Relaxed structures from a DFT study of a neutral Pb atom on Si's site in clean Si(001)-2×1, with its top layer of Ge

They can include metastable forms and reference structures, such as a clean host or a free molecule. Learned potentials proposed many of the starting structures, and made any amorphous part.

A slab (Ge16H32PbSi207), relaxed in r2SCAN+rVV10 with the first 64 atoms held:
256
Lattice="15.3748 0 0 0 15.3748 0 0 0 32.5" pbc="T T F"
H 1.133 1.922 6
H 2.711 1.922 6
H 4.977 1.922 6
H 6.554 1.922 6
H 8.82 1.922 6
H 10.398 1.922 6
H 12.664 1.922 6
H 14.242 1.922 6
H 1.133 5.766 6
H 2.711 5.766 6
H 4.977 5.766 6
H 6.554 5.766 6
H 8.82 5.766 6
H 10.398 5.766 6
H 12.664 5.766 6
H 14.242 5.766 6
H 1.133 9.609 6
H 2.711 9.609 6
H 4.977 9.609 6
H 6.554 9.609 6
H 8.82 9.609 6
H 10.398 9.609 6
H 12.664 9.609 6
H 14.242 9.609 6
H 1.133 13.453 6
H 2.711 13.453 6
H 4.977 13.453 6
H 6.554 13.453 6
H 8.82 13.453 6
H 10.398 13.453 6
H 12.664 13.453 6
H 14.242 13.453 6
Si 0 1.922 6.968
Si 3.844 1.922 6.968
Si 7.687 1.922 6.968
Si 11.531 1.922 6.968
Si 0 5.766 6.968
Si 3.844 5.766 6.968
Si 7.687 5.766 6.968
Si 11.531 5.766 6.968
Si 0 9.609 6.968
Si 3.844 9.609 6.968
Si 7.687 9.609 6.968
Si 11.531 9.609 6.968
Si 0 13.453 6.968
Si 3.844 13.453 6.968
Si 7.687 13.453 6.968
Si 11.531 13.453 6.968
Si 0 0 8.327
Si 3.844 0 8.327
Si 7.687 0 8.327
Si 11.531 0 8.327
Si 0 3.844 8.327
Si 3.844 3.844 8.327
Si 7.687 3.844 8.327
Si 11.531 3.844 8.327
Si 0 7.687 8.327
Si 3.844 7.687 8.327
Si 7.687 7.687 8.327
Si 11.531 7.687 8.327
Si 0 11.531 8.327
Si 3.844 11.531 8.327
Si 7.687 11.531 8.327
Si 11.531 11.531 8.327
Si 1.923 0 9.676
Si 5.766 0 9.688
Si 9.609 0 9.681
Si 13.452 0 9.688
Si 1.922 3.843 9.681
Si 5.766 3.843 9.688
Si 9.609 3.843 9.682
Si 13.453 3.843 9.688
Si 1.922 7.687 9.68
Si 5.766 7.687 9.687
Si 9.609 7.687 9.682
Si 13.453 7.687 9.688
Si 1.922 11.532 9.681
Si 5.765 11.532 9.688
Si 9.609 11.531 9.682
Si 13.453 11.532 9.688
Si 1.923 1.917 11.032
Si 5.766 1.921 11.05
Si 9.609 1.921 11.038
Si 13.452 1.921 11.05
Si 1.922 5.766 11.035
Si 5.766 5.765 11.049
Si 9.609 5.766 11.038
Si 13.453 5.765 11.048
Si 1.922 9.609 11.035
Si 5.766 9.609 11.048
Si 9.609 9.609 11.038
Si 13.453 9.61 11.048
Si 1.923 13.457 11.033
Si 5.766 13.453 11.05
Si 9.609 13.454 11.038
Si 13.452 13.454 11.05
Si 0.01 1.915 12.397
Si 3.835 1.918 12.399
Si 7.695 1.921 12.405
Si 11.523 1.921 12.404
Si 0.008 5.765 12.4
Si 3.836 5.766 12.4
Si 7.694 5.765 12.403
Si 11.525 5.765 12.402
Si 0.007 9.609 12.4
Si 3.836 9.609 12.4
Si 7.693 9.609 12.403
Si 11.525 9.61 12.402
Si 0.01 13.459 12.397
Si 3.835 13.458 12.399
Si 7.695 13.453 12.405
Si 11.523 13.454 12.404
Si 0.022 3.836 13.75
Si 0.022 11.538 13.75
Si 0.004 0 13.766
Si 3.83 0.001 13.765
Si 7.693 0 13.767
Si 11.515 0.001 13.766
Si 3.831 3.841 13.752
Si 7.701 3.844 13.763
Si 11.524 3.844 13.763
Si 0.009 7.687 13.759
Si 3.83 7.688 13.76
Si 7.692 7.687 13.763
Si 11.52 7.688 13.761
Si 3.831 11.535 13.753
Si 7.701 11.53 13.763
Si 11.524 11.531 13.763
Si 1.916 0 15.146
Si 5.76 0 15.107
Si 9.603 0 15.149
Si 13.445 0 15.108
Si 1.926 3.843 15.14
Si 5.76 3.837 15.087
Si 9.613 3.848 15.148
Si 13.469 3.829 15.083
Si 1.919 7.688 15.142
Si 5.759 7.687 15.102
Si 9.606 7.687 15.14
Si 13.452 7.687 15.098
Si 1.926 11.532 15.14
Si 5.76 11.538 15.087
Si 9.613 11.527 15.148
Si 13.469 11.545 15.083
Si 13.473 5.747 16.425
Si 5.754 5.753 16.437
Si 5.754 9.622 16.438
Si 13.473 9.628 16.426
Si 1.918 1.924 16.512
Si 5.76 1.927 16.453
Si 9.605 1.925 16.515
Si 13.448 1.924 16.457
Si 1.925 5.765 16.51
Si 9.611 5.774 16.516
Si 1.925 9.61 16.51
Si 9.611 9.601 16.516
Si 5.76 13.448 16.452
Si 9.605 13.449 16.515
Si 1.918 13.451 16.512
Si 13.448 13.451 16.457
Si 3.869 1.923 17.844
Si 7.651 1.933 17.843
Si 11.555 1.925 17.85
Si 15.341 1.925 17.844
Si 11.591 5.743 17.812
Si 3.874 5.765 17.845
Si 7.64 5.751 17.827
Si 15.349 5.764 17.84
Si 3.874 9.609 17.845
Si 7.64 9.624 17.827
Si 11.591 9.631 17.812
Si 15.349 9.612 17.84
Si 7.65 13.443 17.842
Si 11.555 13.449 17.85
Si 3.869 13.451 17.844
Si 15.341 13.451 17.844
Si 7.512 7.687 19.134
Si 11.811 7.687 19.09
Si 3.9 0 19.203
Si 7.635 0 19.183
Si 11.579 -0.001 19.208
Si 15.338 0 19.2
Si 3.868 3.845 19.205
Si 15.306 3.848 19.205
Si 7.617 3.851 19.217
Si 11.556 3.851 19.214
Si 0.008 7.688 19.2
Si 3.903 7.687 19.21
Si 3.869 11.53 19.205
Si 7.618 11.524 19.217
Si 11.556 11.524 19.214
Si 15.306 11.528 19.205
Si 9.593 -0.001 20.449
Si 1.934 0 20.467
Si 1.895 3.844 20.469
Si 9.584 3.806 20.485
Si 1.955 7.687 20.47
Pb 9.697 7.686 20.532
Si 1.896 11.532 20.469
Si 9.584 11.568 20.485
Si 5.78 0 20.649
Si 13.467 0 20.649
Si 5.734 3.843 20.662
Si 13.426 3.843 20.659
Si 5.753 7.688 20.679
Si 13.546 7.688 20.666
Si 5.735 11.531 20.662
Si 13.426 11.532 20.659
Si 1.913 1.921 21.809
Si 9.591 1.886 21.792
Si 1.922 5.765 21.81
Si 1.922 9.611 21.808
Si 1.913 13.454 21.81
Si 9.592 13.488 21.794
Si 5.763 1.918 22.046
Si 13.441 1.919 22.043
Si 9.604 5.547 22.033
Si 9.605 9.825 22.03
Si 5.763 13.457 22.047
Si 13.441 13.456 22.044
Si 5.767 5.757 22.069
Si 13.457 5.763 22.059
Si 5.768 9.618 22.068
Si 13.457 9.613 22.059
Si 3.76 1.792 23.308
Si 11.423 1.808 23.274
Si 0.067 2.048 23.309
Si 7.761 2.054 23.312
Si 0.084 5.633 23.318
Si 3.759 5.892 23.317
Si 3.759 9.485 23.316
Si 0.085 9.739 23.316
Si 0.066 13.324 23.31
Si 7.761 13.318 23.313
Si 3.76 13.585 23.309
Si 11.424 13.571 23.276
Si 7.709 5.603 23.433
Si 11.517 5.881 23.438
Si 11.517 9.499 23.437
Si 7.711 9.771 23.432
Ge 8.626 -0.001 24.104
Ge 2.9 3.84 24.126
Ge 0.94 7.686 24.129
Ge 2.9 11.537 24.126
Ge 0.929 15.373 24.121
Ge 10.632 3.852 24.211
Ge 8.595 7.687 24.158
Ge 10.632 11.528 24.212
Ge 3.309 0.001 24.921
Ge 11.003 0.002 24.9
Ge 0.521 3.836 24.925
Ge 3.317 7.689 24.927
Ge 0.522 11.535 24.925
Ge 8.202 3.781 25.017
Ge 10.969 7.69 24.968
Ge 8.201 11.592 25.018

A slab (Ge16H32PbSi207), relaxed in r2SCAN+rVV10 with the first 64 atoms held:
256
Lattice="15.3748 0 0 0 15.3748 0 0 0 32.5" pbc="T T F"
H 1.133 1.922 6
H 2.711 1.922 6
H 4.977 1.922 6
H 6.554 1.922 6
H 8.82 1.922 6
H 10.398 1.922 6
H 12.664 1.922 6
H 14.242 1.922 6
H 1.133 5.766 6
H 2.711 5.766 6
H 4.977 5.766 6
H 6.554 5.766 6
H 8.82 5.766 6
H 10.398 5.766 6
H 12.664 5.766 6
H 14.242 5.766 6
H 1.133 9.609 6
H 2.711 9.609 6
H 4.977 9.609 6
H 6.554 9.609 6
H 8.82 9.609 6
H 10.398 9.609 6
H 12.664 9.609 6
H 14.242 9.609 6
H 1.133 13.453 6
H 2.711 13.453 6
H 4.977 13.453 6
H 6.554 13.453 6
H 8.82 13.453 6
H 10.398 13.453 6
H 12.664 13.453 6
H 14.242 13.453 6
Si 0 1.922 6.968
Si 3.844 1.922 6.968
Si 7.687 1.922 6.968
Si 11.531 1.922 6.968
Si 0 5.766 6.968
Si 3.844 5.766 6.968
Si 7.687 5.766 6.968
Si 11.531 5.766 6.968
Si 0 9.609 6.968
Si 3.844 9.609 6.968
Si 7.687 9.609 6.968
Si 11.531 9.609 6.968
Si 0 13.453 6.968
Si 3.844 13.453 6.968
Si 7.687 13.453 6.968
Si 11.531 13.453 6.968
Si 0 0 8.327
Si 3.844 0 8.327
Si 7.687 0 8.327
Si 11.531 0 8.327
Si 0 3.844 8.327
Si 3.844 3.844 8.327
Si 7.687 3.844 8.327
Si 11.531 3.844 8.327
Si 0 7.687 8.327
Si 3.844 7.687 8.327
Si 7.687 7.687 8.327
Si 11.531 7.687 8.327
Si 0 11.531 8.327
Si 3.844 11.531 8.327
Si 7.687 11.531 8.327
Si 11.531 11.531 8.327
Si 1.921 0 9.676
Si 5.766 0 9.688
Si 9.609 0 9.681
Si 13.452 0 9.688
Si 1.922 3.843 9.681
Si 5.766 3.843 9.688
Si 9.61 3.843 9.682
Si 13.453 3.843 9.688
Si 1.922 7.687 9.68
Si 5.766 7.687 9.688
Si 9.609 7.687 9.682
Si 13.453 7.687 9.687
Si 1.922 11.532 9.681
Si 5.766 11.532 9.688
Si 9.61 11.531 9.682
Si 13.453 11.532 9.688
Si 1.921 1.917 11.032
Si 5.767 1.921 11.05
Si 9.61 1.921 11.038
Si 13.452 1.921 11.05
Si 1.922 5.766 11.035
Si 5.766 5.765 11.048
Si 9.609 5.766 11.038
Si 13.453 5.765 11.048
Si 1.922 9.609 11.035
Si 5.766 9.61 11.048
Si 9.609 9.609 11.038
Si 13.453 9.609 11.048
Si 1.921 13.457 11.032
Si 5.767 13.454 11.05
Si 9.61 13.454 11.038
Si 13.452 13.453 11.05
Si 0.009 1.917 12.399
Si 3.834 1.916 12.397
Si 7.696 1.921 12.404
Si 11.524 1.921 12.405
Si 0.008 5.766 12.4
Si 3.836 5.765 12.4
Si 7.694 5.765 12.402
Si 11.525 5.766 12.403
Si 0.008 9.608 12.4
Si 3.836 9.61 12.4
Si 7.694 9.61 12.402
Si 11.525 9.61 12.403
Si 0.008 13.457 12.399
Si 3.834 13.46 12.397
Si 7.696 13.453 12.404
Si 11.524 13.454 12.405
Si 3.822 3.837 13.75
Si 3.822 11.539 13.75
Si 0.014 -0.001 13.765
Si 3.839 0 13.766
Si 7.703 -0.001 13.766
Si 11.526 0 13.767
Si 0.013 3.84 13.752
Si 7.695 3.843 13.763
Si 11.517 3.845 13.763
Si 0.013 7.687 13.76
Si 3.835 7.688 13.759
Si 7.699 7.687 13.761
Si 11.526 7.688 13.763
Si 0.013 11.534 13.752
Si 7.695 11.531 13.763
Si 11.517 11.531 13.763
Si 1.927 0 15.146
Si 5.774 0 15.108
Si 9.615 0 15.149
Si 13.458 0 15.107
Si 1.918 3.843 15.14
Si 5.75 3.83 15.083
Si 9.605 3.848 15.148
Si 13.458 3.837 15.087
Si 1.925 7.687 15.142
Si 5.766 7.687 15.098
Si 9.612 7.687 15.14
Si 13.459 7.687 15.102
Si 1.917 11.532 15.14
Si 5.75 11.546 15.083
Si 9.605 11.527 15.148
Si 13.458 11.538 15.087
Si 5.745 5.747 16.426
Si 13.464 5.753 16.438
Si 5.745 9.628 16.426
Si 13.464 9.622 16.437
Si 1.925 1.924 16.512
Si 5.77 1.924 16.457
Si 9.613 1.925 16.515
Si 13.459 1.927 16.452
Si 1.919 5.765 16.51
Si 9.607 5.774 16.516
Si 1.919 9.61 16.51
Si 9.607 9.601 16.516
Si 9.613 13.449 16.515
Si 13.458 13.447 16.453
Si 1.925 13.451 16.512
Si 5.77 13.451 16.457
Si 3.878 1.924 17.844
Si 7.664 1.926 17.85
Si 11.568 1.932 17.842
Si 15.349 1.923 17.844
Si 7.627 5.744 17.812
Si 3.87 5.763 17.84
Si 11.578 5.75 17.827
Si 15.344 5.766 17.845
Si 3.87 9.611 17.84
Si 7.627 9.632 17.812
Si 11.578 9.624 17.826
Si 15.344 9.609 17.845
Si 7.664 13.45 17.85
Si 11.568 13.442 17.842
Si 3.877 13.45 17.844
Si 15.349 13.452 17.844
Si 7.408 7.688 19.089
Si 11.707 7.687 19.133
Si 3.88 0 19.2
Si 7.64 0 19.208
Si 11.583 0 19.183
Si 15.318 0 19.203
Si 3.913 3.847 19.205
Si 15.35 3.845 19.205
Si 7.663 3.851 19.214
Si 11.601 3.85 19.217
Si 3.836 7.688 19.201
Si 15.316 7.688 19.21
Si 3.913 11.528 19.205
Si 7.662 11.524 19.214
Si 11.601 11.524 19.217
Si 15.35 11.53 19.205
Si 9.625 0 20.449
Si 1.909 0.001 20.466
Si 1.948 3.843 20.469
Si 9.634 3.806 20.485
Si 1.888 7.688 20.47
Pb 9.522 7.687 20.531
Si 1.948 11.532 20.469
Si 9.634 11.568 20.485
Si 5.751 0 20.649
Si 13.438 0 20.649
Si 5.792 3.843 20.659
Si 13.484 3.844 20.662
Si 5.673 7.687 20.667
Si 13.466 7.687 20.679
Si 5.792 11.532 20.659
Si 13.484 11.531 20.662
Si 1.93 1.922 21.81
Si 9.627 1.886 21.793
Si 1.922 5.765 21.809
Si 1.922 9.61 21.81
Si 1.93 13.454 21.809
Si 9.627 13.488 21.793
Si 5.777 1.919 22.044
Si 13.455 1.918 22.046
Si 9.614 5.549 22.03
Si 9.614 9.825 22.031
Si 5.777 13.456 22.044
Si 13.455 13.457 22.046
Si 5.762 5.762 22.059
Si 13.451 5.757 22.068
Si 5.762 9.612 22.059
Si 13.451 9.617 22.068
Si 0.083 1.79 23.309
Si 7.794 1.805 23.275
Si 3.777 2.05 23.309
Si 11.458 2.056 23.312
Si 3.759 5.635 23.317
Si 0.085 5.89 23.317
Si 0.084 9.482 23.317
Si 3.76 9.74 23.317
Si 3.777 13.326 23.309
Si 11.457 13.32 23.312
Si 0.084 13.582 23.308
Si 7.795 13.569 23.275
Si 11.508 5.604 23.432
Si 7.702 5.878 23.436
Si 7.702 9.496 23.436
Si 11.508 9.772 23.433
Ge 2.915 0 24.121
Ge 10.592 0.001 24.104
Ge 0.943 3.837 24.126
Ge 2.903 7.688 24.129
Ge 0.943 11.534 24.126
Ge 8.586 3.848 24.211
Ge 10.623 7.688 24.158
Ge 8.586 11.526 24.212
Ge 0.535 -0.001 24.921
Ge 8.216 0 24.9
Ge 3.322 3.838 24.925
Ge 0.527 7.686 24.926
Ge 3.322 11.537 24.925
Ge 11.016 3.783 25.017
Ge 8.249 7.687 24.968
Ge 11.016 11.594 25.017

A slab (Ge16H32PbSi207), relaxed in r2SCAN+rVV10 with the first 64 atoms held:
256
Lattice="15.3748 0 0 0 15.3748 0 0 0 32.5" pbc="T T F"
H 1.133 1.922 6
H 2.711 1.922 6
H 4.977 1.922 6
H 6.554 1.922 6
H 8.82 1.922 6
H 10.398 1.922 6
H 12.664 1.922 6
H 14.242 1.922 6
H 1.133 5.766 6
H 2.711 5.766 6
H 4.977 5.766 6
H 6.554 5.766 6
H 8.82 5.766 6
H 10.398 5.766 6
H 12.664 5.766 6
H 14.242 5.766 6
H 1.133 9.609 6
H 2.711 9.609 6
H 4.977 9.609 6
H 6.554 9.609 6
H 8.82 9.609 6
H 10.398 9.609 6
H 12.664 9.609 6
H 14.242 9.609 6
H 1.133 13.453 6
H 2.711 13.453 6
H 4.977 13.453 6
H 6.554 13.453 6
H 8.82 13.453 6
H 10.398 13.453 6
H 12.664 13.453 6
H 14.242 13.453 6
Si 0 1.922 6.968
Si 3.844 1.922 6.968
Si 7.687 1.922 6.968
Si 11.531 1.922 6.968
Si 0 5.766 6.968
Si 3.844 5.766 6.968
Si 7.687 5.766 6.968
Si 11.531 5.766 6.968
Si 0 9.609 6.968
Si 3.844 9.609 6.968
Si 7.687 9.609 6.968
Si 11.531 9.609 6.968
Si 0 13.453 6.968
Si 3.844 13.453 6.968
Si 7.687 13.453 6.968
Si 11.531 13.453 6.968
Si 0 0 8.327
Si 3.844 0 8.327
Si 7.687 0 8.327
Si 11.531 0 8.327
Si 0 3.844 8.327
Si 3.844 3.844 8.327
Si 7.687 3.844 8.327
Si 11.531 3.844 8.327
Si 0 7.687 8.327
Si 3.844 7.687 8.327
Si 7.687 7.687 8.327
Si 11.531 7.687 8.327
Si 0 11.531 8.327
Si 3.844 11.531 8.327
Si 7.687 11.531 8.327
Si 11.531 11.531 8.327
Si 5.766 -0.001 9.688
Si 9.609 -0.001 9.683
Si 1.921 3.843 9.682
Si 5.765 3.843 9.688
Si 9.609 3.843 9.683
Si 13.454 3.843 9.687
Si 1.921 7.688 9.682
Si 5.766 7.688 9.688
Si 9.61 7.688 9.683
Si 13.454 7.688 9.687
Si 1.919 11.536 9.678
Si 5.766 11.532 9.688
Si 9.608 11.532 9.683
Si 13.455 11.536 9.684
Si 1.92 15.37 9.678
Si 13.455 15.37 9.684
Si 1.914 1.914 11.03
Si 5.765 1.92 11.049
Si 9.609 1.92 11.04
Si 13.461 1.915 11.04
Si 1.92 5.766 11.038
Si 5.764 5.766 11.049
Si 9.611 5.766 11.039
Si 13.455 5.766 11.048
Si 1.914 9.617 11.029
Si 5.765 9.611 11.05
Si 9.609 9.611 11.04
Si 13.461 9.616 11.04
Si 1.922 13.453 11.042
Si 9.609 13.453 11.043
Si 5.766 13.453 11.053
Si 13.453 13.453 11.052
Si 0.006 1.918 12.404
Si 3.826 1.908 12.388
Si 7.693 1.922 12.407
Si 11.537 1.908 12.388
Si 0.007 5.765 12.407
Si 3.835 5.766 12.402
Si 7.693 5.766 12.402
Si 11.528 5.766 12.402
Si 0.006 9.611 12.405
Si 3.826 9.625 12.387
Si 7.693 9.609 12.407
Si 11.537 9.624 12.388
Si 0.006 13.453 12.407
Si 3.838 13.453 12.408
Si 7.693 13.453 12.409
Si 11.524 13.453 12.408
Si 3.819 3.824 13.739
Si 11.544 3.825 13.739
Si 3.811 7.709 13.739
Si 11.537 7.707 13.739
Si 0.006 -0.001 13.768
Si 3.83 0 13.767
Si 7.693 0.001 13.77
Si 11.519 0 13.767
Si 0.014 3.841 13.765
Si 7.7 3.847 13.765
Si 0.007 7.689 13.766
Si 7.694 7.684 13.766
Si 0.014 11.531 13.768
Si 3.838 11.532 13.769
Si 7.7 11.53 13.77
Si 11.526 11.532 13.768
Si 5.76 0.001 15.111
Si 1.925 3.842 15.147
Si 5.742 3.819 15.071
Si 9.641 3.819 15.111
Si 13.46 3.841 15.106
Si 1.917 7.688 15.148
Si 5.734 7.716 15.071
Si 9.633 7.712 15.112
Si 13.451 7.689 15.107
Si 1.926 11.532 15.149
Si 5.77 11.53 15.113
Si 13.459 11.532 15.109
Si 1.918 15.373 15.15
Si 13.449 15.373 15.11
Si 9.605 0.001 15.15
Si 9.614 11.53 15.15
Si 5.592 5.768 16.336
Si 9.78 5.766 16.397
Si 1.92 1.921 16.517
Si 5.76 1.924 16.466
Si 9.61 1.923 16.521
Si 13.454 1.921 16.461
Si 1.901 5.764 16.52
Si 13.479 5.765 16.46
Si 1.922 9.609 16.518
Si 5.763 9.608 16.47
Si 9.612 9.608 16.522
Si 13.455 9.61 16.461
Si 1.923 13.452 16.521
Si 5.766 13.453 16.466
Si 9.609 13.453 16.52
Si 13.453 13.452 16.464
Si 11.562 1.917 17.849
Si 3.869 1.918 17.854
Si 7.654 1.88 17.855
Si 15.345 1.921 17.851
Si 3.832 5.766 17.854
Pb 7.657 5.77 17.866
Si 11.607 5.765 17.852
Si 15.348 5.763 17.856
Si 3.87 9.612 17.855
Si 11.563 9.612 17.85
Si 15.347 9.609 17.851
Si 7.659 9.656 17.86
Si 3.873 13.453 17.855
Si 7.66 13.454 17.857
Si 11.56 13.453 17.853
Si 15.346 13.451 17.854
Si 3.909 -0.001 19.219
Si 11.595 -0.001 19.214
Si 15.349 0 19.212
Si 3.872 3.838 19.214
Si 11.553 3.837 19.209
Si 15.308 3.839 19.216
Si 3.916 7.692 19.216
Si 11.599 7.693 19.211
Si 15.352 7.688 19.212
Si 3.869 11.533 19.217
Si 11.555 11.531 19.214
Si 15.308 11.528 19.215
Si 7.62 11.555 19.225
Si 7.66 15.356 19.219
Si 7.613 3.665 19.351
Si 7.668 7.871 19.359
Si 1.944 0.001 20.482
Si 9.634 0.006 20.484
Si 1.9 3.84 20.481
Si 9.608 3.814 20.522
Si 1.95 7.691 20.481
Si 9.67 7.725 20.533
Si 1.897 11.532 20.483
Si 9.589 11.534 20.49
Si 5.787 -0.001 20.674
Si 13.478 -0.001 20.661
Si 5.708 3.809 20.717
Si 13.422 3.836 20.663
Si 5.764 7.721 20.717
Si 13.48 7.687 20.662
Si 5.734 11.534 20.675
Si 13.424 11.527 20.662
Si 1.926 1.92 21.829
Si 1.924 5.766 21.818
Si 9.604 5.767 21.824
Si 1.928 9.611 21.829
Si 1.916 13.454 21.824
Si 9.609 13.461 21.82
Si 9.638 1.905 21.867
Si 9.639 9.64 21.877
Si 13.45 5.762 22.05
Si 13.446 13.45 22.049
Si 5.745 1.897 22.104
Si 13.45 1.915 22.061
Si 5.768 5.765 22.069
Si 5.744 9.633 22.103
Si 13.455 9.606 22.06
Si 5.758 13.454 22.068
Si 0.076 2.049 23.321
Si 7.766 2.046 23.344
Si 0.075 5.636 23.315
Si 7.769 5.641 23.332
Si 3.762 5.887 23.327
Si 11.452 5.876 23.32
Si 0.078 9.738 23.323
Si 7.763 9.751 23.349
Si 0.065 13.323 23.317
Si 7.767 13.328 23.324
Si 3.752 13.577 23.335
Si 11.448 13.566 23.316
Si 3.748 1.768 23.363
Si 11.477 1.762 23.369
Si 3.751 9.492 23.362
Si 11.488 9.477 23.377
Ge 2.899 3.835 24.144
Ge 10.605 3.821 24.147
Ge 0.932 7.685 24.136
Ge 8.624 7.695 24.144
Ge 0.921 15.369 24.142
Ge 2.875 11.537 24.16
Ge 10.612 11.518 24.165
Ge 8.631 15.371 24.157
Ge 0.517 3.845 24.929
Ge 8.222 3.847 24.943
Ge 3.308 7.675 24.945
Ge 11.005 7.659 24.943
Ge 0.493 11.536 24.936
Ge 8.219 11.547 24.953
Ge 11.016 15.334 24.964
Ge 3.289 15.353 24.962
